Calculated properties

Crystal & Space group & Case & Functional & Remark & Result \\
\hline
C2Cr4PZn & #187 & - & PBEsol & - & D(E) averaged from about 0.4 eV below to about 0.4 eV above E_F 0.887 states/eV per atom \\
La2Pd4As3P & P-4m2 & neutral Pd vacancy (site 2 of 3), 40-atom cell & r²SCAN+D3(BJ)-ATM & - & D(E) averaged from about 0.4 eV below to about 0.4 eV above E_F 0.371 states/eV per atom \\
NbS7SeW3 & #156 & Bi(Se), site fraction 1/4 & LDA & - & D(E) averaged from about 0.4 eV below to about 0.4 eV above E_F 0.157 states/eV per atom \\
HfTiCr4 & F-43m & neutral Cr-on-Hf antisite, 24-atom cell & r2SCAN & - & D(E) averaged from about 0.4 eV below to about 0.4 eV above E_F 0.669 states/eV per atom \\
Ba3Mg4Sr & #123 & neutral V(Ba) (14-fold site), cell size N_atoms = 32 & PBEsol & - & D(E) averaged from about 0.4 eV below to about 0.4 eV above E_F 0.998 states/eV per atom \\
AlMg3Pt2Y3 & #157 & - & PBEsol & - & D(E) averaged from about 0.4 eV below to about 0.4 eV above E_F 0.678 states/eV per atom \\
gamma′-AlNi3 & - & Pb(Ni), 4.17% Pb doping & HSEsol & doubtful: the cell isn't fully relaxed & D(E) averaged from about 0.4 eV below to about 0.4 eV above E_F 0.294 states/eV per atom; spin polarization ratio near the Fermi energy -19.35 %; total spin magnetic moment of the cell 6.085 μ_B; largest on-site spin moment 0.622 μ_B \\
Mg3Rh4Ti & #123 & neutral Ti(Mg) (site 2 of 3), cell size N_atoms = 32 & HISS & - & D(E) averaged from about 0.4 eV below to about 0.4 eV above E_F 0.264 states/eV per atom \\
Ge4SiSn & #6 & Sb(Sn) (next to 3 Ge and 1 Si), site fraction 1/4 & PBEsol & - & D(E) averaged from about 0.4 eV below to about 0.4 eV above E_F 0.190 states/eV per atom \\
HfN5Ti3Zr & #107 & C(N) (next to 1 Hf, 4 Ti and 1 Zr), 20% C doping & r²SCAN+SOC & - & D(E) averaged from about 0.4 eV below to about 0.4 eV above E_F 0.360 states/eV per atom \\
AlC3Hf2Ta2 & #194 & Ga(Al), 25% Ga doping & rSCAN & - & D(E) averaged from about 0.4 eV below to about 0.4 eV above E_F 0.246 states/eV per atom \\
low-temperature orthorhombic CuLa2O4 & - & Cr(Cu), site fraction 1/4 & r2SCAN & - & D(E) averaged from about 0.4 eV below to about 0.4 eV above E_F 0.073 states/eV per atom; spin polarization ratio near the Fermi energy 5.09 %; total spin magnetic moment of the cell 3.001 μ_B; largest on-site spin moment 2.462 μ_B \\
C2N3Nb3Ta2 & #156 & Se(C) (next to 6 Ta), site fraction 1/8 & mBEEF & - & D(E) averaged from about 0.4 eV below to about 0.4 eV above E_F 0.390 states/eV per atom \\
GaPt2Ti3 & #123 & neutral Ga(Pt), cell size N_atoms = 24 & r2SCAN & - & D(E) averaged from about 0.4 eV below to about 0.4 eV above E_F 0.876 states/eV per atom \\
B2BaIr2 & #139 & - & LDA & - & D(E) averaged from about 0.4 eV below to about 0.4 eV above E_F 0.276 states/eV per atom \\
Cr3FeNb2 & #166 & Ta(Nb), site fraction 1/8 & HSE06 & - & D(E) averaged from about 0.4 eV below to about 0.4 eV above E_F 0.379 states/eV per atom; spin polarization ratio near the Fermi energy 19.13 %; total spin magnetic moment of the cell 17.1 μ_B; largest on-site spin moment 3.043 μ_B \\
C7Ta4Zr3 & #1 & neutral V(C) (site 3 of 7), cell size N_atoms = 42 & r2SCAN & - & D(E) averaged from about 0.4 eV below to about 0.4 eV above E_F 0.241 states/eV per atom \\
Au4Ag2Li3 & C2/m & - & r²SCAN+D4+SOC & - & D(E) averaged from about 0.4 eV below to about 0.4 eV above E_F 0.242 states/eV per atom \\
GeNi & #198 & - & LDA & - & D(E) averaged from about 0.4 eV below to about 0.4 eV above E_F 0.480 states/eV per atom \\
Ag5Ge2O6 & P-31m & - & SG4 & - & D(E) averaged from about 0.4 eV below to about 0.4 eV above E_F 0.136 states/eV per atom \\
ScPd5Al4 & P4/mmm & Lu substituting for Sc, 1 in 4 & PBEsol & - & D(E) averaged from about 0.4 eV below to about 0.4 eV above E_F 0.439 states/eV per atom \\
BiPd2Sr & #166 & - & PBEsol & doubtful & D(E) averaged from about 0.4 eV below to about 0.4 eV above E_F 0.474 states/eV per atom \\
HfMg2Pt3 & #164 & - & LDA & - & D(E) averaged from about 0.4 eV below to about 0.4 eV above E_F 0.467 states/eV per atom \\
HfFe5 & F-43m & Ni substituting for Fe (16-fold site), 1 in 20 & r2SCAN & - & D(E) averaged from about 0.4 eV below to about 0.4 eV above E_F 0.555 states/eV per atom; spin polarization ratio near the Fermi energy -41.20 %; total spin magnetic moment of the cell 44.8 μ_B; largest on-site spin moment 3.050 μ_B \\
Al4Ba2CuGa3 & #21 & Si(Ga) (5-fold site), site fraction 1/9 & r2SCAN & - & D(E) averaged from about 0.4 eV below to about 0.4 eV above E_F 0.325 states/eV per atom \\
Cu2MgSr & #194 & neutral Mg(Cu), cell size N_atoms = 32 & SG4 & - & D(E) averaged from about 0.4 eV below to about 0.4 eV above E_F 0.488 states/eV per atom \\
Pd7Cu2 & P-31m & neutral Pd vacancy (next to 6 Cu and 6 Pd), 27-atom cell & r2SCAN & - & D(E) averaged from about 0.4 eV below to about 0.4 eV above E_F 1.211 states/eV per atom \\
BaGa6Mg2 & #71 & K(Ba), site fraction 1/4 & r²SCAN+D3(BJ)-ATM & - & D(E) averaged from about 0.4 eV below to about 0.4 eV above E_F 0.307 states/eV per atom \\
IrRh6Zn & #123 & - & HSE12s & - & D(E) averaged from about 0.4 eV below to about 0.4 eV above E_F 0.607 states/eV per atom \\
Au2Ge4HfZr & #99 & - & r2SCAN & - & D(E) averaged from about 0.4 eV below to about 0.4 eV above E_F 0.399 states/eV per atom \\
Hf4Se7Te & P3m1 & neutral Hf vacancy (site 3 of 4), 36-atom cell & r²SCAN+D3(BJ) & - & D(E) averaged from about 0.4 eV below to about 0.4 eV above E_F 0.293 states/eV per atom \\
Zr2Si & I4/mcm & Ba substituting for Zr, 1 in 16 & r2SCAN & - & D(E) averaged from about 0.4 eV below to about 0.4 eV above E_F 0.636 states/eV per atom \\